First-principles data

[DD-RSH-CAM] Rb2SnAs2 (space group Ibam), P substituting for As, 1 in 12: calculated maximum gap around the Fermi energy = 1.878 eV, calculated ε(lowest unoccupied) − ε(highest occupied) = 1.878 eV
[DD-r2SCANH] HfTi2GeO8 (space group Cm, monoclinic), bismuth on the titanium site (Bi_Ti) (5-fold site), 1 in 6 (remark: doubtful): calculated maximum gap around the Fermi energy = 1.923 eV
[DFT-r2SCAN] LiBr (space group P42/mnm, tetragonal), sulfur on the bromine site (S_Br), 1 in 16: calculated maximum gap around the Fermi energy = 3.897 eV, calculated ε(lowest unoccupied) − ε(highest occupied) = 1.368 eV [measured: undoped LiBr (NaCl structure, Fm-3m): band gap = 7.6 eV]
[B1WC] Ga8TeSe5S2 (space group P1, triclinic): calculated maximum gap around the Fermi energy = 1.797 eV, calculated ε(lowest unoccupied) − ε(highest occupied) = 1.797 eV
[DFT-HSE06] Y3Cu3Sb4 (space group I-43d, cubic), germanium on the antimony site (Ge_Sb), 1 in 16: calculated maximum gap around the Fermi energy = 0.439 eV, calculated ε(lowest unoccupied) − ε(highest occupied) = 0.000 eV
[DFT-HSE06] Pb3Hf2SnO9 (space group P3m1): calculated maximum gap around the Fermi energy = 4.170 eV, calculated ε(lowest unoccupied) − ε(highest occupied) = 4.170 eV
[DFT-HSE06] Na3TaS4 (space group I-42m, tetragonal), ruthenium on the tantalum site (Ru_Ta), 1 in 5: calculated maximum gap around the Fermi energy = 1.207 eV, calculated ε(lowest unoccupied) − ε(highest occupied) = 1.207 eV, total spin magnetic moment of the cell = 1 μ_B, largest local magnetic moment (spin contribution) = 0.542 μ_B
[DFT-HSE06] Sn2O3, Sb substituting for Sn (6-fold site) in a sheet, 1 in 12: calculated maximum gap around the Fermi energy = 1.204 eV, calculated ε(lowest unoccupied) − ε(highest occupied) = 1.037 eV, total spin magnetic moment of the cell = 1 μ_B, largest local magnetic moment (spin contribution) = 0.189 μ_B
[DD-r2SCANH] ScZnCrO4 (space group Imma, orthorhombic), fluorine on the oxygen site (F_O) (next to 2 Cr, 1 Sc and 1 Zn), 1 in 16 (remark: doubtful: the run may have ended in a false, metastable or unconverged electronic or spin state): calculated maximum gap around the Fermi energy = 2.064 eV, calculated ε(lowest unoccupied) − ε(highest occupied) = 0.000 eV, total spin magnetic moment of the cell = 0.500 μ_B, largest local magnetic moment (spin contribution) = 3.057 μ_B
[DFT-HSE06] Al3B3P4As2 (space group Cm), neutral Al vacancy (site 1 of 3), 48-atom cell: calculated maximum gap around the Fermi energy = 0.448 eV, calculated ε(lowest unoccupied) − ε(highest occupied) = 0.000 eV
[r2SCANh] TiHf2NbO8 (space group Cmmm, orthorhombic), neutral interstitial lithium atom (Li_i), 24-atom cell: calculated maximum gap around the Fermi energy = 2.568 eV, calculated ε(lowest unoccupied) − ε(highest occupied) = 0.000 eV, total spin magnetic moment of the cell = 3 μ_B, largest local magnetic moment (spin contribution) = 0.576 μ_B
[DFT-HSE06] NaBi2TaO6 (space group R3, rhombohedral), neutral tantalum antisite on the sodium site (Ta_Na), 40-atom cell: calculated maximum gap around the Fermi energy = 1.591 eV, calculated ε(lowest unoccupied) − ε(highest occupied) = 1.151 eV, total spin magnetic moment of the cell = 2 μ_B, largest local magnetic moment (spin contribution) = 0.826 μ_B